[DFT-HSE06] near-interface Si dangling bond backed by three Si, Si2N2O on Si(001), 1.0 Å into the Si from interface 2, total charge 0, reaction: Si• + H2 → Si-H + H (remark: one path at one site in one model; the released atom ends up bonded, not free; an end point may not be fully relaxed; the path dips below its end; this method missed its lab check): energy change from the isolated neutral dangling bond and gaseous H2 to the final state = 0.56 eV